Simulation summary

We ran r2SCAN on C10HgMn2O10 (space group P-1, no. 2) and found that its electron effective mass is 3.86 electron masses. We ran TASK on BeHg3Te3S (space group R3m, no. 160) and found that its electron effective mass is 0.09 electron masses. When SnGeO3 (space group R-3, no. 148) (+1% uniaxial strain along [11-20]) is calculated with r2SCAN+rVV10 (remark: doubtful), the electron effective mass is 0.87 electron masses. We ran LDA on the scandium calcium tantalum oxide ScCa2TaO6 (space group P4/mmm, no. 123) (remark: doubtful) and found that its electron effective mass is 0.41 electron masses. We ran r2SCAN+D3(BJ) on C6F4Br2 (space group P21/c, no. 14) and found that its electron effective mass is 0.68 electron masses. When C4H20B4I2N2O6 (space group P-1, no. 2) (at 3 GPa) is calculated with LDA (remark: doubtful), the electron effective mass is 8.79 electron masses. We ran GLLB-SC on the tantalum nitride Ta3N5 (space group Cmcm, no. 63) and found that its electron effective mass is 0.55 electron masses. We ran PBEsol on the potassium thallium oxide KTlO (space group C2/m, no. 12) (+0.8% uniaxial strain along [100]) and found that its electron effective mass is 0.39 electron masses.